Formula  Case  Theory  Remark  Vertical (+1 → 0) level relative to the valence band maximum of 4H-SiC [eV]  E_relax after vertical transition (+1 → 0) [eV]  Vertical (0 → +1) level relative to the valence band maximum of 4H-SiC [eV]  E_relax after vertical transition (0 → +1) [eV]  Mass-weighted atomic displacement on charge capture or emission, ΔQ (+1/0) [amu^½ Å]
carbon vacancy near the interface of SiO2 with the two polar faces of 4H-SiC in model 3  interface 2: SiO2 on the (000-1) C-polar face of 4H-SiC, site 5.8 Å into the 4H-SiC, 4 Si neighbours  HSE06  one site in one model; this method missed its lab check  2.23  0.66  0.86  0.71  2.2